Simulation summary

When α-cristobalite SiO2 (P43212) is calculated with PBE+D3 (remark: doubtful: it includes the strain energy of another functional's geometry), the formation energy per atom is -2.88 eV/atom. In the lab, it shows a formation enthalpy of -909.5 kJ/mol (α-cristobalite, 298 K).